According to LDA, Cd3Hg2S2Te3 [Imm2] has a computed band gap of 0.00 eV.

According to HSE06, cesium potassium arsenide (CsK2As) [Fm-3m] has a computed band gap of 1.56 eV.

Measurements on unstrained TiN (rock-salt (B1), Fm-3m) find a band gap of 0 eV (a metal, no gap). At the HISS level, rock-salt TiN [Fm-3m] (+1.2% biaxial strain in the (111) plane) shows a computed band gap of 0.00 eV.

According to SCAN+rVV10, the Ca-Pd-Ag compound CaPdAg4 [F-43m] (biaxially strained by +1% in the (111) plane) has a computed band gap of 0.00 eV.

At the HISS level, cesium strontium bismuth bromide (CsSrBiBr6) [P312] (biaxially strained by +0.8% in the (11-20) plane) shows a computed band gap of 4.81 eV.

At the vdW-DF3-opt1 level, cadmium calcium telluride (CdCaTe2) [P4/mmm] shows a computed band gap of 0.00 eV.

At the HSE06 level, In4PNSb2 [R3m] shows a computed band gap of 0.00 eV.

According to GW (G0W0@r²SCAN), HgGa2S2Se2 [C2] (at p = 3 GPa) has a computed band gap of 2.49 eV.